Calculated properties

According to GGA-PBEsol, the polar Pca2₁ phase of ZrO2 with 6.25 cat.% Y and 6.25 cat.% V (stress-free, one quasi-random Zr28Y2V2O64 cell, uniform polarization reversal through the tetragonal structure) (remark: not checked against measurements; probably an upper bound) has a polarisation switching barrier of 8.4 meV per formula unit.
At the r2SCAN on HSE06 geometries level, substitutional chromium on the silicon site in sinoite (Si2N2O) (charge -2, spin 2, about C1 symmetry, nucleus: O with 1 Si at 1.58 Å and 1 Cr at 1.90 Å, 1.9 Å from the atom with the most spin) shows a ¹⁷O CQ of -2.30 MHz and a Voronoi spin population of the atom of 0.079 electrons.
According to r2SCAN+rVV10, an individual F atom on the (0001) surface of Os has a distance to the closest Os atom at the energetically most favorable site of 1.93 Å, a height above the topmost atom of the clean surface at the most stable adsorption site of 1.98 Å, a q_Bader at the most stable adsorption site of -0.62 e and a magnitude of the adatom's Hirshfeld magnetic moment (spin only) at the lowest-energy site of 0.00 μ_B.
According to LDA on r2SCAN+rVV10 geometries, a shorted capacitor of polar (Pca21) Hf0.5Zr0.5O2 (001) between Cu(111) electrodes (8 cation planes thick, ordered alloy, fcc Cu strained to fit the film, abrupt single-domain model, polarization counted from cubic fluorite, polarized from bottom to top, with one O moved from the film's outermost layer into the electrode at the top interface, one per 79 Å², neutral cell) (remark: the same calculation in r2SCAN+rVV10 missed its lab check) has an O transfer energy from the film into the electrode of 3.50 eV.
At the RPBE//r2SCAN+rVV10 level, the reaction O-Sn(tBu)(NMe2)2* + H2O → O-Sn(tBu)(NMe2)(OH)* + HNMe2 (co-reactant's ligand exchange; following O-H* + Sn(tBu)(NMe2)3 → O-Sn(tBu)(NMe2)2* + HNMe2; the grafted Sn is bonded to one O of the surface) on rutile SnO2(110), hydroxylated with 4.7 terminal OH/nm² and 4.7 bridging OH/nm² (1.29 nm² cell) (remark: r2SCAN+rVV10 missed its lab check on barriers; a lower path may exist; sensitive to the slab's thickness) shows a transition-state energy relative to the adsorbed state of 0.57 eV and a transition-state energy relative to the separated reactants of 0.40 eV.
According to GGA-PBEsol, diffusion of Cl along the (11-21)[1-100] symmetric tilt GB in hcp Ru (remark: the same calculation in r2SCAN missed its lab check) has a [1-100] diffusion activation energy, migration plus any defect formation of 3.20 eV, a [11-2-6] diffusion activation energy, migration plus any defect formation of 3.31 eV, an activation energy in the easiest direction minus the bulk value of -0.87 eV and an Ea,gb(min) − Ea,bulk + ΔE_seg of -2.01 eV.
At the ωB97M-V/C-PCM//B3LYP-D4 level, aqueous Si–Si hydrolysis of the silicon model cluster SiH(SiH3)2–SiH3 (4 further explicit waters, in pure water, direct path with no adduct) (remark: this method missed its lab check) shows a G_rel of the reactant complex (RC) at 25 °C, with the infinitely separated reactants set to zero of 31.4 kJ/mol, a transition-state Gibbs energy measured from the separated reactants, for formation of the Si-O bond, breaking of the Si-Si bond and transfer of H, 25 °C of 160.3 kJ/mol and a product-complex free energy at 25 °C, referenced to the free reactants of -27.5 kJ/mol.
At the r²SCAN level, cleavage through a sheet of interstitial Ni in the (10-10) plane of AlN in P63mc (wurtzite structure, 1.62 Ni per nm² or 1 per 4 primitive cells of the plane, neutral cell, cut between atomic planes 1.79 Å apart, with Al and N outermost on both sides, with Ni on the relaxed surface after cleaving) (remark: may depend on the slab's thickness; may be a surface state) shows an E_vac − E_HOMO for the surface with Ni of 4.12 eV.